DFT results

r²SCAN run on GaN, Li_{Ga}-P_{N}, charge -2, C3v symmetry, local vibrational mode: the 5th highest of 7, mostly of atoms other than the defect's Li, 2-fold degenerate, in a phonon gap finished: share of the mode's kinetic energy (on a P 2.22 Å from the defect's Li) = 0.71, share of the mode's kinetic energy (on a nearby Ga) = 0.08